Computed values

crystal  case  functional  remark  removal energy of the most easily removed site found, with surface species providing any ligands [eV]
4H-SiC(0001), with one H on each top Si atom, after adsorbing 1.0 O per nm²  removal of one surface atom as Si(g), 0.98 nm^2 surface supercell  rev-vdW-DF2//r²SCAN+rVV10  not checked against measurements; an upper bound; on the hexagonally stacked one of this polytype's two terraces  11.27